formula	case	method	remark	nearest-neighbor Ti-Se distance (charge state +3) [Å]	nearest-neighbor Ti-Se distance (charge state +2) [Å]
hexagonal cadmium(II) selenide	Ti interstitial	hybrid DFT (HSE06)	this charge state isn't settled	2.61	2.84